Calculated properties

Crystal & Functional & Electron barrier from the first layer into the second [eV] & Hole barrier from the first layer into the second [eV] & Computed first layer's gap [eV] & Computed second layer's gap [eV] \\
\hline
Si$_{0.3125}$Ge$_{0.6875}$/Si$_{0.75}$Ge$_{0.25}$ interface (substrate: Si(001)) & HSE06 + SOC & -0.169 & 0.454 & 0.651 & 0.935 \\